Task: estimate the r²SCAN result for a neutral Sr vacancy in Sr2Pt4In3 (Cmce).
Answer: change in net magnetic moment per vacancy 0.00 Bohr magnetons

Q: What does r2SCAN+rVV10 give for a neutral O vacancy (V(O)) in pyrophyllite dehydroxylate (Al2Si4O11)?
A: The change in net magnetic moment per vacancy is 0.00 Bohr magnetons.

Task: estimate the r²SCAN result for a neutral N vacancy (V(N)) in rhombohedral uranium(III) nitride (UN) (No. 166).
Answer: change in net magnetic moment per vacancy 0.00 Bohr magnetons

Task: estimate the r2SCAN+rVV10 result for a neutral S vacancy (V(S)) in orthorhombic Ag2CdGeS4 (No. 31).
Answer: change in net magnetic moment per vacancy 0.00 Bohr magnetons

Task: estimate the r2SCAN+rVV10 result for a neutral S vacancy (V(S)) in rhombohedral CdAlSbS (No. 160).
Answer: change in net magnetic moment per vacancy 0.00 Bohr magnetons

Q: What does r2SCAN+rVV10 give for a neutral N vacancy (V(N)) in trigonal Mg2ZrN2 (No. 164)?
A: The change in net magnetic moment per vacancy is 0.00 Bohr magnetons.

Task: estimate the r2SCAN+U result for a neutral Fe vacancy in NdFeO3 (Pnma) (remark: 4f moments left out).
Answer: change in net magnetic moment per vacancy 2 Bohr magnetons

Q: What does r²SCAN give for a neutral N vacancy (V(N)) in monoclinic Ti6N5 (No. 12)?
A: The change in net magnetic moment per vacancy is 0.20 Bohr magnetons.